Simulation summary

[r2SCAN+rVV10] H-passivated Si(100)-2×1 surface made up of H–Si–Si–H dimers, band of the antisymmetric deformation of CH3 bonded to N (8 modes per cell) at the reacting site after the step Si-H* + HfCp(NMe2)3 → Si-Hf(C5H5)(NMe2)2* + HNMe2, 1.2 nm² cell (remark: the product may have lower forms): lowest harmonic frequency in the band = 1432 cm^-1, upper end of the band's harmonic frequency range = 1501 cm^-1, vibrational wavenumber (harmonic, probing field normal to the surface) = 1483 cm^-1, harmonic vibrational wavenumber for polarisation in the surface plane = 1472 cm^-1
[r2SCAN+rVV10] amorphous SiO2 with 4.1 OH per nm², band of the rock of CH3 bonded to Si (the highest in wavenumber of 3 such; 3 modes per cell) at the reacting site after the step O-H* + SiMe3(OEt) → O-SiMe3* + EtOH, 1.5 nm² cell (remark: such values missed their lab check in r2SCAN+rVV10; one small patch, and a learned potential made the glass; the product may have lower forms): lowest harmonic frequency in the band = 861 cm^-1, upper end of the band's harmonic frequency range = 870 cm^-1